Task: estimate the DFT (PBEsol) result for a neutral oxygen monovacancy (next to 2 Hf) in HfZrO4 [#115] (24-atom supercell, referenced to the pure elements).
Answer: defect formation energy 6.29 eV

Q: What does DFT (PBE) give for a neutral tungsten monovacancy in Nb2WCN2 [#156] (24-atom supercell, referenced to the pure elements)?
A: The defect formation energy is 4.91 eV.